- face-centered cubic protactinium, substitutional La, 1 out of 27: PBEsol (remark: doubtful) substitution energy 0.67 eV
- C1 Hf2 Mo2 N1 (Cmmm), substitutional P impurity at the N site, 1 out of 4: PET-OMat-S (machine-learned potential) substitution energy 2.86 eV
- InAl3AsPSb2 (Pmm2), Si substituting for As, 1 in 4: PBE+D3 (remark: doubtful: it includes the strain energy of another functional's geometry) substitution energy 1.63 eV
- Ge1 Si4 (Cm), substitutional Mg impurity at the Si site (site 6 of 8), 1 out of 24: r²SCAN substitution energy 2.28 eV
- Hf1 Pd2 (I4/mmm), substitutional Au impurity at the Pd site, 1 out of 18: PBE substitution energy -0.02 eV
- kesterite CZTS, substitutional Mg impurity at the Zn site, 1 out of 4: PBEsol+D3(BJ) (remark: doubtful: it includes the strain energy of another functional's geometry) substitution energy -1.32 eV
- Ca1 Hf2 O5 (Cmcm), substitutional N impurity at the O site (next to 2 Ca and 2 Hf), 1 out of 20: LDA substitution energy 5.97 eV
- Hf1 S8 Ti2 Zr1 (Pm), substitutional Ta impurity at the Ti site (site 1 of 2), 1 out of 4: PET-OMat-S (machine-learned potential) substitution energy 0.78 eV
- Mg1 O2 Zn1 (P3m1), substitutional Al impurity at the Zn site (site 1 of 2), 1 out of 8: PBE+D3(BJ) (remark: doubtful: it includes the strain energy of another functional's geometry) substitution energy -2.15 eV
- C1 N3 Nb2 Ti2 (Pmmm), substitutional Sn impurity at the Ti site (next to 6 N), 1 out of 8: PET-OMat-S (machine-learned potential) substitution energy 5.53 eV
- WMoO6 (P4mm), Nb substituting for Mo, 1 in 4: WC (remark: doubtful: it includes the strain energy of another functional's geometry) substitution energy -0.90 eV
- As2 Ga1 In3 P2 (P1), substitutional Pb impurity at the In site (site 2 of 3), 1 out of 12: PBE (remark: doubtful) substitution energy 1.19 eV
- GaP (gallium phosphide) (I4̄m2), substitutional Al impurity at the Ga site, +2.4% biaxial strain in the (001) plane, 1/16 doping: PBEsol+D3 (remark: doubtful: it includes the strain energy of another functional's geometry) substitution energy -0.35 eV
- Hf3Ti2N5 (C2/m), C substituting for N (site 1 of 3), 1 in 15: r²SCAN (remark: doubtful: it includes the strain energy of another functional's geometry) substitution energy 1.22 eV
- Ge1 Pt1 Zr1 (F4̄3m), substitutional Ti impurity at the Zr site, 1 out of 8: r2SCAN+rVV10 (remark: doubtful: it includes the strain energy of another functional's geometry) substitution energy 0.60 eV
- B1 In1 Sc3 (R3̄m), substitutional C impurity at the B site, 1 out of 7: r²SCAN substitution energy -1.62 eV
- Ca1 Cu1 P1 (P6₃/mmc), substitutional Pd impurity at the Cu site, 1 out of 8: vdW-DF2 (remark: doubtful: it includes the strain energy of another functional's geometry) substitution energy -0.38 eV
- Al1 C4 Si1 Ta6 (P6̄m2), substitutional O impurity at the C site (site 1 of 2), 1 out of 16: SevenNet-0 (machine-learned potential) substitution energy -1.42 eV
- sudburyite (PdSb) (P63/mmc), Sn substituting for Sb, 1 in 16: PET-OMAD-S (machine-learned potential) substitution energy -0.22 eV
- Al2 As1 In1 P2 (P3m1), substitutional O impurity at the P site (next to 1 Al and 3 In), 1 out of 8: PBE+D3(BJ) (remark: doubtful: it includes the strain energy of another functional's geometry) substitution energy -1.95 eV
- Ga1 In1 P2 (R3m), substitutional Hg impurity at the In site (site 1 of 2), 1 out of 8: MACE-MPA-0 (machine-learned potential) substitution energy 0.73 eV
- B1 germanium carbide, substitutional B impurity at the C site, 1 out of 16: LAK (remark: doubtful: it includes the strain energy of another functional's geometry) substitution energy -0.06 eV
- As4 Ga5 Sb1 (Cm), substitutional Ge impurity at the As site (site 2 of 4), 1 out of 12: PBEsol (remark: doubtful: it includes the strain energy of another functional's geometry) substitution energy 0.78 eV
- Si3 Sn1 (P3m1), substitutional P impurity at the Sn site, 1 out of 9: PBE substitution energy -0.23 eV